Simulation summary

crystal  system  theory  remark  result
CH2CCHCC adsorbed on Al/Cu-terminated η2-CuAl(001) (axes b < c < a)  -  rev-vdW-DF2  -  shortest bond from adsorbate C to surface Al 1.99 Å; longest C-C bond length within the adsorbate 1.46 Å; C-H bond length within the adsorbate 1.10 Å
CO2 adsorbed on bare Al(111)  coverage 0.91 per nm², intact  r²SCAN+rVV10  at best metastable, as a reacted form is lower in r2SCAN+rVV10  shortest bond from adsorbate C to surface Al 2.06 Å; shortest bond from adsorbate O to surface Al 1.85 Å; largest change in C-O bond length on adsorption 0.141 Å
Ni(EtCp)2 adsorbed on Al-terminated Ni2Al3(10-11)  -  rev-vdW-DF2  -  shortest bond from adsorbate C to surface Al 2.07 Å; longest C-C bond length within the adsorbate 1.55 Å; longest Ni-C bond length within the adsorbate 2.16 Å